DFT results

Q: What does r²SCAN give for a thin (110)-oriented layer of InScN2 (~9 Å thick ({100} of the parent cubic lattice))?
A: The calculated direct band gap is 1.011 eV.

Q: What does PW91 give for As at the C position (site 2 of 2) in Si2CGe (P3m1) (on 1 of 8 sublattice sites) (remark: doubtful: it includes the strain energy of another functional's geometry)?
A: The substitution energy E_sub is -0.67 eV.

Task: estimate the LAK result for a 2D sheet of GST124 (GeSb2Te4) (remark: doubtful).
Answer: ionisation energy 4.95 eV

Task: estimate the GGA-PBEsol result for Al2CTe (R3m).
Answer: length of lattice vector a 3.611 Å and unit cell dimension c 20.05 Å

Q: What does SevenNet-0 (machine-learned potential) give for N at the S position (next to 3 Mo) in MoWS2Te2 (P3m1) (on 1 of 8 sublattice sites) (remark: doubtful: it includes the strain energy of another functional's geometry)?
A: The substitution energy E_sub is 1.57 eV.

Q: What does DFT-LDA give for the (0001) surface of GaMn3 (P63/mmc) (thickness t = 4.0 Å)?
A: The E_vac − EF is 5.14 eV.

Q: What does MEAM (force field) give for the (10-10) surface of hcp Y (P63/mmc) (18.7 Å film)?
A: The surface energy γ is 1.59 J m-2.

Q: What does GGA-PBE give for Br at the S position (next to 3 Hf) in ZrHfS2Se2 (P3m1) (doped at 1 in 8, biaxially strained by +2.4% in the (0001) plane) (remark: doubtful)?
A: The calculated max. energy gap near EF is 0.589 eV.

Task: estimate the DFT-LDA result for a 2D sheet of copper metasilicate (CuSiO3) (Pmma) (1 ML) (remark: not the ground state).
Answer: ionisation energy 7.19 eV

Q: What does HSE06@PBE give for a neutral Al antisite on the Ga site in CuAu-ordered GaAlAs2 (32-site supercell)?
A: The calculated max. energy gap near EF is 1.644 eV and the calculated energy separation between the highest filled and lowest empty states is 1.644 eV.

Task: estimate the CHGNet 0.3.0 (machine-learned potential) result for TiZn4SiO8 (F-43m).
Answer: Hill-averaged Poisson ratio 0.395, longitudinal wave velocity of the polycrystalline aggregate 6.691 km s⁻¹, transverse elastic wave velocity in the polycrystal 2.785 km s⁻¹ and Debye temperature ΘD from the average sound velocity 426.5 K

Task: estimate the GGA-PBE result for the (001) surface of rock-salt cesium chloride (Fm-3m) (thickness t = 3.4 Å).
Answer: ionisation energy 5.63 eV
Experiment gives CsCl (Pm-3m) an ionisation energy of 7.71 eV (photoelectric threshold).

Q: What does GGA-PBE give for Cd substituting for In in ScIn2AlN4 (P-42m) (25% Cd)?
A: The length of lattice vector a is 4.856 Å, the unit cell dimension c is 4.833 Å, the mean distance between the dopant and its 4 nearest neighbours is 2.242 Å and the ΔV/V (per-atom volumes) is 0.571 %.

Q: What does PBE+rVV10L give for a (100) film of TiMoSi2 (about 8 Å thick (on the ordered crystal's own axes))?
A: The density of electronic states g(E) within roughly 0.2 eV on either side of the Fermi level is 0.738 states/eV per atom.

Task: estimate the GLLB-SC result for Sr2Br3I (P-6m2).
Answer: calculated electronic band gap 6.86 eV

Q: What does PET-OMat-S (machine-learned potential) give for In4PAs2Sb (Cmmm)?
A: The polycrystalline shear modulus in the Voigt-Reuss-Hill approximation is 19.47 GPa, the Young's modulus E in the Hill approximation is 52.36 GPa, the Hill-averaged Poisson ratio is 0.345, the longitudinal wave velocity of the polycrystalline aggregate is 3.558 km s⁻¹, the transverse elastic wave velocity in the polycrystal is 1.732 km s⁻¹ and the Debye temperature ΘD from the average sound velocity is 199.8 K.

Task: estimate the GGA-PBE result for the (100) surface of Ti2Zr3N5 (C2/m) (thickness t = 3.5 Å).
Answer: density of electronic states g(E) within roughly 0.2 eV on either side of the Fermi level 0.650 states/eV per atom

Task: estimate the PET-OMAD-S (machine-learned potential) result for Lu2SeS (P4/mmm).
Answer: cell volume per atom 20.5 Å³ per atom

Task: estimate the GGA-PBE result for the (0001) surface of SnMn3 (P63/mmc) (thickness t = 8.6 Å).
Answer: surface energy γ 1.50 J m-2

Task: estimate the r²SCAN result for a 2D sheet of ReMoSe4 (Cm) (1 ML) (remark: doubtful: it includes the strain energy of another functional's geometry).
Answer: heat of formation -0.43 eV per atom

Q: What does GGA-PBE give for the (100) surface of Cd5Se4Te (I-4m2) (thickness t = 6.7 Å)?
A: The mean nearest-neighbour distance is 2.660 Å, the slab thickness d between the centres of the outermost atoms is 5.067 Å and the minimum distance between any two atoms is 2.626 Å.

Task: estimate the GGA-PBEsol result for the neutral Co vacancy (4-fold site) in Co7Hf4Ge6 (Im-3m) (34-site supercell).
Answer: density of electronic states g(E) within roughly 0.4 eV on either side of the Fermi level 0.529 states/eV per atom

Task: estimate the GGA-PBEsol result for the neutral O vacancy (site 1 of 4) in GeSiO4 (P21) (24-site supercell, all Δμ = 0 relative to the elemental phases) (remark: doubtful).
Answer: ΔEf 5.07 eV

Q: What does r²SCAN give for the (110) surface of Sr2SnBiP2 (P4mm) (12.6 Å film)?
A: The E_vac − EF is 3.74 eV.